At the rev-vdW-DF2 level, the H-transfer step from adsorbed CH2C(O)CHCHCHCH to the Rh(111) surface, CH2C(O)CHCHCHCH* → CH2C(O)CHCCHCH* + H* shows a d(C–H) at the transition state for the bond being cleaved of 1.60 angstrom, a rigid-slab imaginary frequency at the first-order saddle point, given as a positive number of 798 cm⁻¹, a net Bader charge on the adsorbate in the activated complex of -0.76 e and a ΔZPE‡ (forward) of -0.15 eV.
According to rev-vdW-DF2, the reaction Ir(cod)(Cp)* → Ir(cyclo[CCHCHCHCH])(cod)* + H* on Ir(111) (cod: 1,5-cyclooctadiene) (remark: the barrier may be too low, as DFT didn't follow the whole path) has a d(C–H) at the transition state for the bond being cleaved of 1.34 angstrom, a rigid-slab imaginary frequency at the first-order saddle point, given as a positive number of 206 cm⁻¹, a net Bader charge on the adsorbate in the activated complex of 0.36 e and a ΔZPE‡ (forward) of -0.04 eV.
According to rev-vdW-DF2, CH2C(CH2)CHO* + O* → CH2C(CH2)CO* + OH* on Ru(10-11) has a d(C–H) at the transition state for the bond being cleaved of 1.51 angstrom, a H-O bond length in the transition state (forming bond) of 1.18 angstrom, a rigid-slab imaginary frequency at the first-order saddle point, given as a positive number of 1430 cm⁻¹, a net Bader charge on the adsorbate in the activated complex of -1.39 e and a ΔZPE‡ (forward) of -0.11 eV.
According to rev-vdW-DF2, dissociation of adsorbed cyclo[C(CH2CH3)CH2CH2CHCHCH] into cyclo[C(CH2CH3)CH2CHCHCHCH]* and H* on Mo(321) has a d(C–H) at the transition state for the bond being cleaved of 1.48 angstrom, a rigid-slab imaginary frequency at the first-order saddle point, given as a positive number of 930 cm⁻¹, a net Bader charge on the adsorbate in the activated complex of -1.05 e and a ΔZPE‡ (forward) of -0.14 eV.
At the rev-vdW-DF2 level, CCH2CH2CH(O)CHC* + O* → CCHCH2CH(O)CHC* + OH* on W(110) shows a d(C–H) at the transition state for the bond being cleaved of 1.58 angstrom, a H-O bond length in the transition state (forming bond) of 1.22 angstrom, a rigid-slab imaginary frequency at the first-order saddle point, given as a positive number of 1321 cm⁻¹, a net Bader charge on the adsorbate in the activated complex of -3.48 e and a ΔZPE‡ (forward) of -0.13 eV.
According to rev-vdW-DF2, CH2* + O* → CH* + OH* on Cu(111) has a d(C–H) at the transition state for the bond being cleaved of 1.42 angstrom, a H-O bond length in the transition state (forming bond) of 1.24 angstrom, a rigid-slab imaginary frequency at the first-order saddle point, given as a positive number of 1551 cm⁻¹, a net Bader charge on the adsorbate in the activated complex of -1.24 e and a ΔZPE‡ (forward) of -0.12 eV.